First-principles data

ScNbCo2Bi2 (Pmn21)
functional: r2SCAN meta-GGA
C11: 211 GPa
C12: 98.0 GPa
C13: 66.1 GPa
C22: 209 GPa
C23: 68.0 GPa
C33: 243 GPa

In₆Ga (C2/m, no. 12)
functional: r2SCAN meta-GGA
remark: elastically unstable
C11: 51.9 GPa
C12: 38.2 GPa
C13: 33.2 GPa
C22: 66.1 GPa
C23: 24.3 GPa
C33: 67.3 GPa

C₆H₁₂MnN₈O₂ (C2/c, no. 15)
functional: r²SCAN+rVV10
C44: 5.5 GPa
C55: 11.7 GPa
C66: 3.2 GPa
C15: 7.7 GPa
C25: 5.1 GPa
C35: 1.9 GPa

V₅MnSi₂ (P4̄m2, no. 115)
functional: r2SCAN meta-GGA
C11: 331 GPa
C12: 102 GPa
C13: 78.5 GPa
C33: 416 GPa
C44: 117 GPa
C66: 124 GPa

ScFeSi₂ (Cmce, no. 64)
functional: r2SCAN meta-GGA
C44: 105 GPa
C55: 92.6 GPa
C66: 77.9 GPa

Ni7Ge8 (P2/m)
functional: r2SCAN meta-GGA
C11: 275 GPa
C12: 114 GPa
C13: 94.1 GPa
C22: 246 GPa
C23: 101 GPa
C33: 208 GPa

FeCrTe₄ (P2/m, no. 10)
functional: r²SCAN+rVV10
C46: 9.7 GPa

HfZrRh₂Bi₂ (Pm, no. 6)
functional: r2SCAN meta-GGA
C11: 212 GPa
C12: 99.7 GPa
C13: 97.4 GPa
C22: 212 GPa
C23: 97.4 GPa
C33: 214 GPa

CaPdZn₂ (Cmcm, no. 63)
functional: r2SCAN meta-GGA
C11: 114 GPa
C12: 47.4 GPa
C13: 72.7 GPa
C22: 89.0 GPa
C23: 32.2 GPa
C33: 81.2 GPa

Ni5PtZn2 (Cmmm)
functional: r2SCAN meta-GGA
C44: 114 GPa
C55: 113 GPa
C66: 113 GPa

BaAuIn₄ (Cmcm, no. 63)
functional: r2SCAN meta-GGA
C44: 19.1 GPa
C55: 37.0 GPa
C66: 20.3 GPa

Tl5BiS4 (C2/m)
functional: r²SCAN+rVV10
C44: 23.2 GPa
C55: 7.2 GPa
C66: 15.4 GPa
C15: -2.0 GPa
C25: -5.3 GPa
C35: -5.7 GPa

BaHf(PO₄)₂ (P3̄m1, no. 164)
functional: r2SCAN meta-GGA
C11: 178 GPa
C12: 81.5 GPa
C13: 31.6 GPa
C33: 82.8 GPa
C44: 45.7 GPa
C14: 13.7 GPa

γ-FeO(OH) (Cmc2₁, no. 36)
functional: r²SCAN+U+rVV10
C11: 245 GPa
C12: 38.3 GPa
C13: 81.8 GPa
C22: 108 GPa
C23: 76.3 GPa
C33: 260 GPa

Ga₆Cr₄Se₁₅ (Cm, no. 8)
functional: r2SCAN meta-GGA
C11: 70.0 GPa
C12: 26.5 GPa
C13: 22.0 GPa
C22: 105 GPa
C23: 28.2 GPa
C33: 92.7 GPa

TiSe2O5 (C2/c)
functional: r²SCAN+U+rVV10
C46: -17.4 GPa